DFT results

Compound; Case; Method; Remark; Result
pristine tungsten (110) substrate; "C atom (in CO; bonded to O, and to 3 W of the surface) of the adsorbed product of the step W(CO)6 → W(CO)5* + CO*, coverage 0.88 per nm²"; PBEsol ΔSCF on r²SCAN+rVV10 geometries; "its lab check passed, but had no case like this; the product may have lower forms"; C 1s core-level binding energy (CLBE, Fermi-level reference, aligned to one measured peak) 284.84 eV
amorphous Ga-Zn oxide (Ga:Zn = 1:5); "O atom (neighbours Zn at 1.83 Å (which has 3 O), Zn at 2.00 Å (4 O), Zn at 2.01 Å (4 O), Zn at 2.18 Å (4 O); 2.49 Å from the defect) at an O vacancy (charge +1; the missing O was bonded to 4 Zn; nearest metals Zn at 2.0 Å, Zn at 2.0 Å, Zn at 2.1 Å, Zn at 2.2 Å and Zn at 2.8 Å)"; LAK on r²SCAN geometries; "not checked against measurements; a learned potential made the glass; it may ionize in a larger cell; this form is never the stable one in HSE06"; "isotropic hyperfine interaction constant of the ¹⁷O nucleus -46.8 MHz; principal value of A(¹⁷O) with the smallest magnitude -41.5 MHz; oxygen-17 principal hyperfine parameter A of intermediate magnitude -41.6 MHz; ¹⁷O HFC tensor principal value of greatest magnitude -57.2 MHz"
the reaction 6 Al(C2H5)3(g) + 1/2 [ScCl3]2(g) → Al3Sc(s) + 3 Al(C2H5)2Cl(g) + 12 C2H4(g) + 6 H2(g); -; RPBE//rev-vdW-DF2; this method missed its lab check, putting depositions too far uphill; "reaction energy (electronic) 9.18 eV; reaction free energy at 200 °C with each gas at 1 bar -1.32 eV; reaction free energy at 300 °C with each gas at 1 bar -3.16 eV; reaction free energy at 400 °C with each gas at 1 bar -4.98 eV"
ligand-exchange intermediate for Hf(CH3O)4(g) + Al(CH3)3(g) → Hf(CH3O)3(CH3)(g) + Al(CH3O)(CH3)2(g); singlet, with both the old and the new bonds; PBE0-D3(BJ)//ωB97X-D3(BJ); not checked against measurements; 298 K enthalpy referenced to the isolated reactants -116.3 kJ mol⁻¹
an extra Mo atom in hydrogenated amorphous carbon (a-C:H) with 36% H; mean over cells' lowest sites; DD-PBE0 on r²SCAN geometries; "not checked against measurements; the glass is a bond-switching model; charge or spin leaves the guest in some cells; inside a band"; (2+/+) charge transition level above the VBM -0.45 eV
O2 as a molecular interstitial in an amorphous InGaZnO4 model obtained by cooling at 270 K ps⁻¹; at a site beside a void where it rests at charge 0 as a triplet O2 molecule, with O bonded to no metal, and O bonded to no metal; DFT (r2SCAN); "a learned potential made the glass; not checked against measurements, and a related check on crystals missed; one site in one model"; "(0/2-) charge transition level below the CBM 0.12 eV; (0/-) charge transition level below the CBM 0.10 eV; (-/2-) charge transition level below the CBM 0.15 eV"
interstitial O in amorphous In-Ga-Zn oxide (In:Ga:Zn = 4:2:3); at a site where it rests at charge 0 as a peroxide ion, with O bonded to Ga at 1.92 Å, Zn at 2.08 Å, and O bonded to Zn at 1.94 Å, Zn at 1.99 Å, Fermi level at the conduction band minimum, against ½O2; HSE06 (relaxed in HSE06); "a learned potential made the glass; not checked against measurements, and a related check on crystals missed; one site in one model"; "formation energy of the defect in the 0 charge state 1.07 eV; formation energy of the defect in the -1 charge state 0.64 eV; formation energy of the defect in the -2 charge state -0.62 eV"
wurtzite ZnO with Se on 4.17% of the anion sites; stress-free, Zn48O46Se2 cell, single domain; DFT (LDA); not checked against measurements; "elastic modulus C11 212 GPa; elastic modulus C12 131 GPa; elastic modulus C13 117 GPa; elastic modulus C33 234 GPa; elastic modulus C44 37 GPa"